Computed values

cubic BaCl2 (111) surface, 4.2 Å thick layer | PET-MAD-S 1.6 (machine-learned potential) | surface energy 0.24 J/m²